{"formula": "amorphous Al2O3 with 7.2 OH per nm²", "case": "dicarbonyl(methylcyclopentadienyl)(nitrosyl)molybdenum adsorbed on a full inhibitor layer of acetic acid (bound by AcOH + OH* → C2H3O2* + H2O; 5.4 per nm²), 1.11 nm² cell", "xc": "transition-state theory on HSE06-D3(BJ)//r2SCAN+rVV10", "remark": "not checked against measurements; one patch of a glass that a learned potential made; the reference layer relaxed to a lower form; the slab has a lower form; with estimated vibrations", "activation energy for molecular desorption from the Arrhenius equation at 250 °C [eV]": 0.53, "log10 of the molecular desorption rate constant in s⁻¹ at 150 °C": 11.5, "log10 of the molecular desorption rate constant in s⁻¹ at 250 °C": 12.8}
{"formula": "free-standing ZrO2 slab (parent phase: polar orthorhombic Pca21, orientation: (110), cation layers: 8)", "case": "ε_biaxial = +1.5%, bare slab, polar axis ∥ [001]", "xc": "r2SCAN on r2SCAN+rVV10 geometries", "remark": "not checked against measurements", "surface formation energy (mean of both faces, relative to the equally strained crystal) [J/m^2]": 1.58, "E_rel (ref. bulk m-phase, P21/c, at zero strain) [meV per cation]": 535.2, "relative energy of the identically strained bulk counterpart (unstrained monoclinic P21/c bulk taken as zero) [meV per cation]": 62.4, "absolute value of the vacuum-level discontinuity across the film [eV]": 0.00}